First-principles data

Within ωB97M-V//ωB97X-D3(BJ), dissociative electron ionization of gaseous (AlF₃)2 to AlF₃⁺, neutral AlF₃ and 2 electrons (remark: not checked against measurements; unsure, as CCSD(T) disagrees) is found to have a thermochemical threshold at 0 K of 16.24 eV.
An O atom (bonded to 3 In; 2.97 Å from the defect) at an O vacancy holding one H (charge +1; as H on metal; the missing O was bonded to 3 In and 1 Zn; nearest metals Zn at 1.8 Å, In at 2.2 Å, In at 2.3 Å, In at 2.5 Å and In at 3.6 Å) in amorphous InGaZnO_x (In/Ga/Zn molar ratio 5/1/3) was studied in HSE06 on r2SCAN geometries (remark: such values missed their lab check; a learned potential made the glass), where its ¹⁷O quadrupolar coupling constant C_Q equals 4.51 MHz.
The hydrogen-fluorine pair (Hᵢ–F_{N}) in wurtzite gallium(III) nitride (lowest formation energy configuration for each q) was studied in r2SCAN meta-GGA (remark: the pair may not be bound; not checked against measurements), where its transition level ε(+/3+) measured from the VBM equals 0.58 eV, its ∂(ε(+3/+1) − E_VBM)/∂P equals -13 meV/GPa and its ∂(E_CBM − ε(+3/+1))/∂P equals 49 meV/GPa.
An arsenic dopant on an aluminum site (As_{Al}) in α-aluminum trifluoride (μi = μi(pure element) for every species) was studied in r2SCAN with HSE06 band edges (remark: not checked against measurements), where its energy of defect formation with the Fermi level at the gap centre equals 8.42 eV and its favored charge state for the Fermi level at the gap center equals 0.00 e.